With DFT-r2SCAN, we obtain for an ordered alloy formed by replacing 1 out of every 16 Si atoms with Sn in Si (silicon) in Fd3̄m (cell formula Si₁₅Sn, SG F4̄3m, charge 0, tensile axis [111], other σ_ij = 0) an elastic strain energy per atom under a tensile strain of 1% of 1.2 meV/atom, an elastic strain energy per atom under a tensile strain of 2.5% of 7.2 meV/atom, an elastic strain energy per atom under a tensile strain of 5% of 27.9 meV/atom, an elastic strain energy per atom under a tensile strain of 7.5% of 60.7 meV/atom, an elastic strain energy per atom under a tensile strain of 10% of 104.0 meV/atom and an elastic strain energy per atom under a tensile strain of 12.5% of 155.6 meV/atom. With DFT-r2SCAN, we obtain for Ge (germanium) in Fd3̄m (tensile axis ∥ [110], all other σ_ij = 0) an elastic strain energy per atom under a tensile strain of 15% of 153.2 meV/atom, an elastic strain energy per atom under a tensile strain of 17.5% of 195.4 meV/atom, an elastic strain energy per atom under a tensile strain of 20% of 238.7 meV/atom, an elastic strain energy per atom under a tensile strain of 22.5% of 281.0 meV/atom, an elastic strain energy per atom under a tensile strain of 25% of 322.4 meV/atom and an elastic strain energy per atom under a tensile strain of 27.5% of 363.1 meV/atom. With DFT-r2SCAN, we obtain for AlN in P63mc (wurtzite structure, in biaxial tension in (11-20), equal strains in the plane, free along its normal) a stored elastic energy when biaxially strained by 12% of 364.3 meV/atom, a stored elastic energy when biaxially strained by 14% of 478.1 meV/atom, a stored elastic energy when biaxially strained by 16% of 599.0 meV/atom, a stored elastic energy when biaxially strained by 18% of 723.4 meV/atom and a stored elastic energy when biaxially strained by 20% of 758.8 meV/atom. Calculations on GaAs in F-43m (in compression along [111], other stresses relaxed) with DFT-r2SCAN (remark: past the first instability in r2SCAN) yield an elastic strain energy per atom under a compressive strain of 20% of 424.8 meV/atom, an elastic strain energy per atom under a compressive strain of 22% of 504.4 meV/atom and an elastic strain energy per atom under a compressive strain of 24% of 580.0 meV/atom.